DFT results

r²SCAN+rVV10 with HSE06 band edges run on orthorhombic SrZrO3(010) contacted by Heusler Co2MnGe(100) (remark: this method failed a lab check: a barrier's change between two metals on one substrate) finished: electron injection barrier = 1.78 eV, hole injection barrier = 3.52 eV
r²SCAN+rVV10 run on tetragonal MgSiAs2(101) on a zinc-blende AlSb(100) substrate finished: work of separation (WoS) = 1.20 J m-2, shortest interfacial contact distance = 2.45 Å, dipole potential step across the interface = -0.417 eV
r²SCAN+rVV10 run on P6/mmm YGa2(11-20) on Fm-3m Ag(110) finished: work of separation (WoS) = 2.00 J m-2, shortest interfacial contact distance = 2.53 Å, contact potential difference = 0.200 eV
r²SCAN+rVV10 run on δ-Ni2Si(001) on an α-B6O(01-12) substrate finished: shortest interfacial contact distance = 1.89 Å, dipole potential step across the interface = 0.130 eV
r²SCAN+rVV10 with HSE06 band edges run on vertical ZrSSe/PtSSe heterostructure of monolayers (remark: this method failed a lab check: barrier for holes) finished: valence band step from ZrSSe to PtSSe = 0.255 eV
r²SCAN run on hexagonal Hf6BeGe2 [P-62m, #189] finished: formation enthalpy = -0.5 eV/atom
r²SCAN+rVV10 run on 1L-SnS in contact with Ti2CCl2 finished: ideal work of separation (unrelaxed) = 0.248 J m-2, interlayer distance = 3.38 Å, WF of the contact = 4.72 eV, vacuum level (VL) shift due to the added sheet = 0.0399 eV
HSE06+SOC run on Al0.125Ga0.875As0.5625Sb0.4375/In0.4375Ga0.5625As0.75Sb0.25 on InP(001) finished: conduction band step from Al0.125Ga0.875As0.5625Sb0.4375 to In0.4375Ga0.5625As0.75Sb0.25 = -0.403 eV, valence band step from In0.4375Ga0.5625As0.75Sb0.25 to Al0.125Ga0.875As0.5625Sb0.4375 = -0.00396 eV, calculated energy gap of Al0.125Ga0.875As0.5625Sb0.4375 = 0.843 eV, calculated energy gap of In0.4375Ga0.5625As0.75Sb0.25 = 0.437 eV
r²SCAN run on TaW3C4 [P-6m2] finished: magnetization M = 0.0 Bohr magnetons per atom
r²SCAN+rVV10 run on P63/mmc Ti(10-10) on Fm-3m NaBr(100) (remark: this method failed a lab check: work of separation) finished: work of separation (WoS) = 0.556 J m-2
r²SCAN+rVV10 run on TiSi2(010) [Cmcm] on a cubic SrO(100) substrate, fit 2 finished: shortest interfacial contact distance = 1.79 Å
r²SCAN run on C [Fd-3m] finished: K0 = 451 GPa [measured: bulk modulus = 443 GPa (diamond, polycrystal, CVD diamond)]